Computed values

antifluorite dimagnesium germanide (space group #225) | PBEsol (remark: without LO-TO splitting) | highest zone-center phonon: 254 cm-1
L12 Mn3Ge, +2% biaxial strain in the (001) plane, other dimensions held | LAK | magnetic moment: 3.00 μB/atom [experiment: unstrained Mn3Ge (D0_22, I4/mmm): saturation moment per atom = 0.23 μB (298 K, composition Mn3.4Ge)]
hexagonal Cd2WMoN4 (space group #187), on the lattice of Zn2WMoN4 | LDA (remark: doubtful: the gap is so narrow that the bands may be crossed or inverted) | theoretical band gap: 0.13 eV
LaZnSi (space group P-6m2), +1% biaxial strain in the (0001) plane | PET-OMAD-S (machine-learned potential) | energy relative to the unstrained cell: 1.776 meV/atom | mean in-plane stress, positive in tension: 1.290 GPa